Compound & Space group & System & Theory & Largest long-lived d-shell local moment in the paramagnetic state [μB] & Largest instantaneous d-shell magnetic moment [μB] & Ratio of the quasiparticle effective mass to the band mass \\
\hline
V$_2$GaC & P6$_3$/mmc, hexagonal & -2.4% (10-10) biaxial strain & PBEsol+DMFT & 0.147 & 1.785 & 1.202 \\